Simulation summary

HISS predicts that H_i near the SiO2/4H-SiC(0001) and (000-1) interfaces (structure model 3) (4.7 Å into the 4H-SiC from interface 2, the C face, (000-1), of 4H-SiC against SiO2, bonded to 1 C at charge +1, bonded to 3 Si at charge -1) (remark: one site in one model; a metastable level in HSE06; the same calculation in HSE06 missed its lab check) has a trap energy ET − EV for the +1/0 transition, with EV of 4H-SiC of 2.75 eV and a trap energy ET − EV for the 0/-1 transition, with EV of 4H-SiC of 1.59 eV.